{"compound": "C20H24N2O14Rb2 (010) surface", "space_group": "P-1", "system": "H termination above 2 H, from the bulk band edges", "method": "r2SCAN+rVV10", "conduction band minimum below the vacuum level [eV]": 4.32}
{"compound": "Sc7BCl12", "space_group": "R3", "system": "(10-10) surface, ending in Cl over Cl, Cl (out of ScCl), Sc, Cl, Sc, Cl, ScCl and ScB, from the bulk band edges", "method": "HSE06", "conduction band minimum below the vacuum level [eV]": 3.42}